First-principles data

Calculations on a Si atom (bonded to 3 O at 1.61 to 1.66 Å and 1 Si at 2.41 Å; 1.4 Å from the defect's centre; 5.3 Å into the amorphous SiO2 from the electrode's outer plane) at an O vacancy (4.1 Å into the amorphous SiO2 from the electrode's outer plane) in a stack of pair of (001) TiN electrodes separated by amorphous HfO2 and amorphous SiO2 (stack enriched in O by 1.7 atoms/nm²) with LAK ΔSCF on r2SCAN geometries (remark: atoms' shifts narrowly missed their lab check; one small model of the interface; the stack has a lower, rebuilt form; the oxide's binding energies are probably too high) yield a Fermi-level-referenced Si 2p binding energy (calibrated with one measured line) of 103.48 eV.